DFT results

r2SCAN gives Ge₂Ta₃ [P4/mbm, #127] a Fermi-level DOS including spin-orbit effects of 0.54 per eV per atom.
r2SCAN gives NiScSn [P-62m, #189] a zz component of the Sc electric-field-gradient tensor in its principal axis system of -1.29 ×10²¹ V/m², a η_Q(Sc) of 0.51, a modulus of the scandium nuclear quadrupole coupling e²Qq/h of 6.84 MHz, a Sc NQR frequency ν_NQR (highest line) of 1.43 MHz, a zz component of the Sn electric-field-gradient tensor in its principal axis system of -9.48 ×10²¹ V/m² and a η_Q(Sn) of 0.94.
r2SCAN predicts that Sc5Se2 [C2/c] has a net magnetization of 0.00 Bohr magnetons per atom.
r2SCAN gives Mo₈NbW₂ [C2/m, #12] a volume-normalized absorption cross section of a small nanosphere in water (400–700 nm) of 9.5 μm²/μm³ and a volume-normalized absorption cross section of a small nanosphere in water (700–1350 nm) of 4.3 μm²/μm³.
r2SCAN shifted to the HSE06 gap gives B₆Cs₂H₆ [Fm-3m, #225] a long-wavelength refractive index of 1.73, an electronic part of the relative permittivity (ε_el) of 3.00, an optical constant n at 589 nm of 1.77, a constringence of 31, a photon energy hν at the 1 per micron onset of direct absorption of 5.34 eV and a calculated absorption threshold measured from the band-gap energy of 0.14 eV.
r2SCAN gives CrNb₆V [I4/mmm, #139] a reflectance at a wavelength of 450 nm of 57 %, a reflectance at a wavelength of 550 nm of 62 %, a reflectance at a wavelength of 633 nm of 61 % and a reflectance at a wavelength of 650 nm of 61 %.
r2SCAN gives Co₂PdPt [Cmmm, #65] a mean atomic volume of 13.2 A^3/atom.
r2SCAN gives ordered Ta₀.₅Nb₀.₅VNi [Amm2, #38] a volume-normalized absorption cross section of a small nanosphere in water (400–700 nm) of 11 μm²/μm³ and a volume-normalized absorption cross section of a small nanosphere in water (700–1350 nm) of 3.3 μm²/μm³.
r2SCAN+rVV10 gives KNpTe2 [R-3m] an in-plane (ab) electron effective mass of 0.35 m₀ and an electron m* (∥ c) of 0.79 m₀.
r2SCAN gives IrNi [C2/m, #12] (remark: metallic, and in good metals electrons carry most of the heat) a Pugh's ratio B/G of 2.06, a longitudinal wave velocity of 5.40 km/s, a shear-wave speed c_s of 2.93 km/s, a mean sound speed of 3.27 km/s, a Debye temp. of 419 K and a minimum lattice thermal conductivity of 1.2 W/m·K.
r2SCAN+rVV10 predicts that Cs3Pb2Br7 [I4/mmm] has a m*_DOS (electrons) of 0.85 m₀, a N_C (300 K) of 2e+19 per cm³, a spacing of the two lowest CBs of 0.00 eV, a hole effective mass m_h* of 0.33 m₀, a m*_DOS,h of 0.72 m₀ and an effective density of states for holes at T = 300 K of 1.5e+19 per cm³.
HSE06 predicts that Ba₂IrMnO₆ [Fm-3m, #225] has a calculated smallest direct gap of 0.91 eV.
r2SCAN+rVV10 predicts that Br₂OPu₂Se [Pmc2₁, #26] has a net magnetization of 1.67 Bohr magnetons per atom.
r2SCAN+U predicts that rhombohedral double perovskite CrO₆OsSr₂ has a mean Bader charge on strontium atoms of 1.63 e, a mean Bader charge on chromium atoms of 1.93 e, a mean Bader charge on osmium atoms of 2.30 e and a mean Bader charge on oxygen atoms of -1.25 e.
r2SCAN gives Cs₈Ga₅H₁₅ [Fd-3, #203] a mean Bader charge on cesium atoms of 0.79 e, a mean Bader charge on gallium atoms of 0.43 e and a mean Bader charge on hydrogen atoms of -0.56 e.
r2SCAN+U predicts that CdF₆Np [Fm-3m, #225] has a Np atomic magnetic moment μ(Np) of 2.58 Bohr magnetons.